First-principles data

- cubic Cu₃Pt (space group Fm3̄m, #225): DFT (r2SCAN) calculated energy gap 0.00 eV; vs lab value: Cu3Pt (disordered fcc (A1), Fm-3m): band gap = 0 eV (metallic, no gap)